Simulation summary

| Compound | Symmetry | System | Functional | Remark | Surface energy [J/m^2] |
|---|---|---|---|---|---|
| LaOSe(310) surface | Cmce | - | r²SCAN | - | 0.66 |
| Ge₂As₂S₇(100) surface | P2₁/c | - | r²SCAN | - | 0.02 |
| Rb3CuO2F2 | Pmma | (001) surface | r2SCAN+rVV10 | - | 0.17 |
| GaHg₃CuTe₅(101) surface | C222₁ | - | r2SCAN+rVV10 | - | 0.34 |
| TlVCl6 | C2/c | (001) surface | r2SCAN+rVV10 | - | 0.22 |
| Ca6ZrO8 | Fm-3m | (100) surface | r²SCAN | - | 0.83 |
| ordered Zr₀.₂₅Ti₀.₇₅(101̄0) surface | P6/mmm | - | r²SCAN | - | 2.05 |
| shandite SnInCo₃S₂(0001) surface | - | spin-restricted | r²SCAN | may be polar | 0.99 |
| molybdic oxide(001) surface | Pc | - | r²SCAN | - | 0.29 |
| LiInSi | P63mc | (11-20) surface | r2SCAN+rVV10 | - | 0.90 |
| Gd2RhIrB4 | P21/m | (111) surface | r2SCAN+rVV10 | - | 2.26 |
| PrKS₂(0001) surface | R3̄m | - | r2SCAN+rVV10 | - | 0.62 |
| Ti₃ZnBi₂Sr₂O₁₂(010) surface | Cm | - | r²SCAN | - | 1.25 |
| CaSb2S4 | C2/m | (001) surface | r2SCAN+rVV10 | - | 0.15 |
| Tm3S4 | Pmmm | (001) surface, another cut | r2SCAN+rVV10 | - | 0.83 |
| Sn4S5 | I4/m | (130) surface | r2SCAN+rVV10 | - | 0.33 |